Computed values

Formula  Case  Theory  Remark  Bond length d(Mo-O) [angstrom]  Minimum bond distance r_min(Mo–Mo) [angstrom]  Longest Mo–Mo bond length [angstrom]  Mo–F(ads) bond length [angstrom]
O(2×1)/Mo(110) with threefold-hollow adsorption at θ_O = 0.5  surface Mo atom (bonded to O and 10 Mo, and to F of the adsorbate; 1.2 Å below the adsorbate-free surface's top heavy atom; one of 2 alike) beside reacted SiF4 (split into F3Si (on O) and F (on Mo)), adsorbate coverage of 0.89 per nm²  r2SCAN+rVV10  other products may be lower  2.29  2.63  3.19  2.12